Calculated properties

| formula | symmetry | method | unsigned on-site spin magnetic moment (Mn, w/ SOC) [μB] |
|---|---|---|---|
| Hf$_{6}$MnAl$_{2}$ intermetallic | P$\bar{6}$2m | r2SCAN | 2.53 |